crystal; system; functional; remark; result
low-density amorphous structure of InGaZnO4 at 5.53 grams per cubic centimetre; "O atom (neighbours Ga at 1.82 Å (which has 4 O), Ga at 1.84 Å (4 O), Zn at 1.97 Å (3 O); 2.66 Å from the defect) at an O vacancy (charge 0; the missing O was bonded to 2 Ga and 2 Zn; nearest metals Ga at 1.2 Å, Zn at 1.8 Å, Zn at 1.9 Å, Ga at 2.6 Å and Ga at 2.9 Å)"; HSE06 ΔSCF on r2SCAN geometries; "not checked against measurements; a learned potential made the glass"; core-level O 1s binding-energy shift (relative to its element's mean in the defect-free film) 0.79 eV
OH-terminated amorphous SiO2 (4.1 OH nm⁻²); "O atom (in a molecule with no bond to the surface; bonded to H and C; donating an H bond to O) of intact adsorbed CF3COOH, coverage 0.69 per nm²"; r2SCAN ΔSCF on r2SCAN+rVV10 geometries; "not checked against measurements; one small patch, and a learned potential made the glass; the surface is metastable, as it has a lower form"; "core-level O 1s binding-energy shift (relative to O bonded to H and C in gaseous CF3COOH) -1.25 eV; initial-state part of the O 1s shift (relative to O bonded to H and C in gaseous CF3COOH) -0.12 eV; final-state (screening) part of the O 1s shift (relative to O bonded to H and C in gaseous CF3COOH) -1.13 eV"
model structure 2 for the SiO2-on-Si(001) system; "O atom (bonded to 2 Si at 1.62 to 1.64 Å with an angle of 137°; 2.7 Å from the defect's centre; 0.6 Å into the amorphous SiO2 from the interface) at interstitial H (charge +1; 1.9 Å into the Si from the interface) in a stack"; PBEsol ΔSCF on HSE06 geometries; "atoms' shifts narrowly missed their lab check; one small model of the interface"; "core-level O 1s binding-energy shift (relative to the same atom without the defect) 0.75 eV; initial-state part of the O 1s shift (relative to the same atom without the defect) 0.83 eV; final-state (screening) part of the O 1s shift (relative to the same atom without the defect) -0.08 eV"
a-HfO2/a-SiO2 stack; "O atom (bonded to 3 Hf at 2.02 to 2.11 Å; 2.3 Å from the defect's centre; 1.2 Å into the amorphous HfO2 from the interface) at interstitial H (charge -1; 3.0 Å into the amorphous HfO2 from the interface) in a stack"; r2SCAN ΔSCF on HSE06 geometries; "atoms' shifts narrowly missed their lab check; one small model of the interface"; core-level O 1s binding-energy shift (relative to the mean line inside the amorphous HfO2 without the defect) 0.00 eV
non-crystalline In–Ga–Zn oxide with [In]:[Ga]:[Zn] = 3:1:2; hydroxyl's O at an O vacancy holding two H (charge +2); HSE06 ΔSCF on r2SCAN geometries; "a learned potential made the glass; without the cell's charged background, about 0.2 eV higher per unit of positive charge; some sites include a lasting rearrangement of the glass"; "core-level O 1s binding-energy shift (relative to its element's mean in the defect-free film, mean over 5 sites) 1.44 eV; core-level O 1s binding-energy shift (relative to its element's mean in the defect-free film, lowest of 5 sites) 1.20 eV; core-level O 1s binding-energy shift (relative to its element's mean in the defect-free film, highest of 5 sites) 2.17 eV"
a-ZrO2/a-Al2O3 stack; "O atom (bonded to 3 Al at 1.73 to 1.90 Å; 2.2 Å from the defect's centre; 2.0 Å into the amorphous Al2O3 from the interface) at interstitial H (charge -1; 2.0 Å into the amorphous Al2O3 from the interface) in a stack"; r2SCAN ΔSCF on HSE06 geometries; "atoms' shifts narrowly missed their lab check; one small model of the interface; includes a wider rearrangement of the stack; includes this model's interface dipole"; core-level O 1s binding-energy shift (relative to the mean line inside the amorphous ZrO2 without the defect) 0.52 eV
non-crystalline In–Ga–Zn oxide with [In]:[Ga]:[Zn] = 1:1:2; O atom (neighbours Ga at 1.82 Å (which has 4 O), Zn at 1.90 Å (5 O), Zn at 2.03 Å (4 O), Zn at 2.22 Å (5 O)), defect-free, quenched sample 4; LAK ΔSCF on r2SCAN geometries; "not checked against measurements; a learned potential made the glass"; core-level O 1s binding-energy shift (relative to its element's mean in the defect-free film) -0.53 eV
amorphous In-Zn-O with In:Zn = 1:3; "O atom (of a hydroxyl; neighbours Zn at 1.93 Å (which has 4 O), Zn at 2.06 Å (3 O), In at 2.34 Å (6 O); H at 0.983 Å; 0.98 Å from the defect) at interstitial H (charge -1; as a hydroxyl; nearest metals Zn at 2.2 Å, Zn at 2.4 Å, Zn at 2.4 Å, In at 2.6 Å and Zn at 2.7 Å)"; LAK ΔSCF on r2SCAN geometries; "a learned potential made the glass; it may ionize in a larger cell; metals trap two of the electrons, and in HSE06 such forms are almost never as stable as charge +1; includes a lasting rearrangement of the glass; without the cell's charged background, about 0.2 eV higher per unit of positive charge"; core-level O 1s binding-energy shift (relative to its element's mean in the defect-free film) 1.81 eV